Calculated properties

* the gas-phase dissociative ionization e⁻ + GeCl3(OiPr) → GeCl3 + OiPr⁺ (rearranged) + 2 e⁻: PBE0-D3(BJ)//ωB97X-D3(BJ) (remark: not checked against measurements) thermochemical threshold energy at 0 K 9.16 eV
* clean (110) surface of molybdenum, reaction MoCp2H2 → C10H11Mo* + H* (by C-H scission; MoCp2H2 = bis(cyclopentadienyl)dihydridomolybdenum) at a full inhibitor layer of acetylacetone (enol) (bound by Hacac → C5H7O2* + ½ H2; 3.3 per nm²), less one molecule per cell,, 1.54 nm² supercell, gas pressure 10 Pa: transition-state theory on r²SCAN+rVV10 (remark: not checked against measurements; assumes that the H is carried off; the top may be a constrained point on the way into the layer; with estimated vibrations) log10 of the net rate per site in s⁻¹, ignoring competing reactions (150 °C) -11.3, log10 of the net rate per site in s⁻¹, ignoring competing reactions (250 °C) -9.4, log10 of the net rate per site in s⁻¹, ignoring competing reactions (350 °C) -8.0
* amorphous InGaZnO4, Ga atom (bonded to 4 O; 3.54 Å from the defect) at an O vacancy holding one H (charge +1; as H on metal; the missing O was bonded to 3 In and 1 Zn; nearest metals Zn at 1.9 Å, In at 2.0 Å, In at 2.4 Å, In at 2.4 Å and Ga at 3.5 Å): r2SCAN (remark: not checked against measurements; a learned potential made the glass; without the cell's charged background, about 0.2 eV higher per unit of positive charge; with the core hole its sign may differ) initial-state Ga 1s binding-energy shift (relative to its element's mean in the defect-free film) -0.33 eV, initial-state Ga 1s binding-energy shift (relative to the same atom without the defect) 0.08 eV
* amorphous SiO2 after drying, with 1.4 free OH/nm² and exposed, strained Si centers, Si atom (bonded to H and 3 C) of intact adsorbed SiHMe3, adsorbed at an areal density of 0.69/nm²: r²SCAN+rVV10 (remark: one small patch, and a learned potential made the glass; the surface is metastable, as it has a lower form; at best metastable, as a reacted form is lower) bond length Si-H 1.56 Å, shortest bond length Si-C 1.85 Å, longest bond length Si-C 1.86 Å, height above the adsorbate-free surface's top heavy atom 1.1 Å
* wurtzite AlN with B on 16.7% of the cation sites, (0001) film at -1% biaxial strain, one quasi-random Al40B8N48 cell: LDA (remark: the same calculation in r2SCAN+rVV10 missed its lab check) optical permittivity perpendicular to c 4.57, optical permittivity along c 4.81
* 3C-SiC crystal (F-43m) with 3.0×10²¹ antimony atoms per cubic centimeter incorporated on 6.25% of its carbon sites, periodically repeated neutral dopants, lattice constants fixed at the undoped r2SCAN values, no SOC: r2SCAN (remark: the same calculation in HSE06 missed its lab check) calculated change in the band gap on doping (between the host-like band edges) -0.858 eV
* non-crystalline In2O3, In atom (bonded to 5 O at 2.01 to 2.38 Å), pristine structure from quench run 4: r²SCAN with semicore states (remark: such values missed their lab check, which had only other elements; a learned potential made the glass) quadrupole coupling C_Q of ¹¹⁵In -269 MHz
* (105)[010] symmetrical tilt grain boundary in C11b MoSi2: RPBE (remark: not checked against measurements) work of separation 2.84 J/m²
* wurtzite ZnO (space group P63mc), V on Zn's site, charge +3, no free-carrier scattering, averaged over directions: r²SCAN + T-matrix and Boltzmann transport (remark: this method missed its lab check on dopants that give free carriers; the defect's scattering is probably a little low) lattice thermal conductivity at 300 K (1e17 defects/cm³) 48.0 W/(m K), lattice thermal conductivity at 300 K (1e18 defects/cm³) 47.4 W/(m K), lattice thermal conductivity at 300 K (1e19 defects/cm³) 42.4 W/(m K), lattice thermal conductivity at 300 K (1e20 defects/cm³) 26.1 W/(m K), lattice thermal conductivity at 300 K (1e21 defects/cm³) 10.3 W/(m K)
* β-Si3N4 (space group P63/m), Ge on Si's site, charge -2, Ge relaxed off the site, like an interstitial beside a vacancy, no free-carrier scattering, averaged over directions: HSE06 (partly with r²SCAN force constants) + T-matrix and Boltzmann transport (remark: the same calculation in r2SCAN missed its lab check on dopants that give free carriers; the defect's scattering is probably a little low; may not be converged in the phonon mesh; rough, as it's largely extrapolated to long waves; this method makes the pure crystal's conductivity far too high) lattice thermal conductivity at 300 K (1e21 defects/cm³) 29.9 W/(m K)
* aqueous-phase ligand exchange [Mn(H2O)6]²⁺ + C6H5O7³⁻ → [Mn(C6H5O7)(H2O)4]⁻ + 2 H2O, ligand, in any protonation state: citrate: r²SCAN-D4/SMD//B3LYP-D4 with 12 explicit outer waters (remark: the same calculation in ωB97M-V/SMD missed its lab check; the method's mean absolute error on like measurements is 1.9 log units) log10 of the binding constant at 25 °C 11.2
* Ni/Si-terminated NiSi(111) with adsorbed NiI2: optB88-vdW//rev-vdW-DF2 (remark: the same calculation in rev-vdW-DF2 missed its lab check; some starts fell apart, so it may be short-lived) adsorption energy (negative if bound) -4.19 eV, formation energy (against Ni(s), HI(g) and H2(g)) -3.46 eV